Computed values

ScVTa2O8 (P2), +3% biaxial strain in the (001) plane
functional: PET-OMat-S (machine-learned potential)
volume: 12.1 Å³/atom

CuSnO2 (C2/m)
functional: GW (G₀W₀@r²SCAN)
computed band gap: 2.35 eV

Cu2Bi (P6_3/mmc), in the unit cell of Cu2In
functional: vdW-DF-C09
density of states within about 0.2 eV of the Fermi level: 0.328 states/eV per atom

MgAu2GeSe4 (I-42m)
functional: DFT (LDA)
remark: doubtful: it includes the strain energy of another functional's geometry
energy of formation: -0.29 eV/atom